Computed values

crystal; space group; system; functional; result
InAl₃As₃P; Pm; -; PET-MAD-S 1.6 (machine-learned potential); formation enthalpy -0.6 eV atom⁻¹
Cu₃V₂O₈ (copper(II) orthovanadate); P1̄; -; PBEsol+SOC; "maximum spin magnetic moment on a single atom 0.567 Bohr magnetons; maximum absolute local orbital moment 0.078 Bohr magnetons"
Ba₂CaAl; P4/mmm; -; MACE-MPA-0 (machine-learned potential); "elastic stiffness c44 13.93 GPa; VRH Poisson's ratio 0.242; longitudinal wave velocity of the polycrystalline aggregate 3.062 km s⁻¹; polycrystalline shear wave velocity 1.785 km s⁻¹; Debye characteristic temperature from elastic data 167.6 K"
Ge₂N₂O; Cmc2₁; under uniaxial strain of +1% in the [010] direction; MGGAC; computed bandgap energy 3.9 eV